formula, case, method, ⟨d(N–W)⟩ over 2 W neighbors of the defect N [Å]
2H-WS2, "defect pair of a substitutional nitrogen impurity at the sulfur site and a substitutional tantalum impurity at the tungsten site (N_S–Ta_W), 2H structure with measured lattice constants, Cs-symmetric defect in charge state -1", HSE06, 2.001